PET-OMat-S (machine-learned potential) gives Fe3Mn (Pm-3m) a longitudinal wave velocity of the polycrystalline aggregate of 4.131 km/s, a polycrystalline transverse sound velocity of 2.871 km/s and a Debye temperature (elastic) of 417.0 K.